Simulation summary

When trigonal Mn2ThO6 (space group P-31m) (double counting: following, kelvin: 600) is calculated with PBEsol+DMFT at 600 K, the magnetic-ion share of the DOS at whichever edge of that gap has the smaller share is 63 %.
When tetragonal Sr2CrRuO6 (space group I4/m) (double counting: following, kelvin: 600) is calculated with PBEsol+DMFT at 600 K, the magnetic-ion share of the DOS at whichever edge of that gap has the smaller share is 47 %.
We ran PBEsol+DMFT at 600 K on monoclinic La2NiAlO6 (space group C2/m) (double counting: following, kelvin: 600) and found that its magnetic-ion share of the DOS at whichever edge of that gap has the smaller share is 0.0 %.
We ran PBEsol+DMFT at 600 K on BaLaMnMoO6 (space group R3) (double counting: following, kelvin: 600) and found that its magnetic-ion share of the DOS at whichever edge of that gap has the smaller share is 0.0 %.
We ran PBEsol+DMFT at 600 K on NiTc2O6 (space group P42/mnm) (double counting: following, kelvin: 600) and found that its magnetic-ion share of the DOS at whichever edge of that gap has the smaller share is 0.0 %.
We ran PBEsol+DMFT at 600 K on tetragonal Cs3CoBr5 (space group I4/mcm) (double counting: following, kelvin: 600) and found that its magnetic-ion share of the DOS at whichever edge of that gap has the smaller share is 73 %.
When pyrite-type manganese diselenide (space group Pa-3) (double counting: following, kelvin: 600) is calculated with PBEsol+DMFT at 600 K, the magnetic-ion share of the DOS at whichever edge of that gap has the smaller share is 12 %.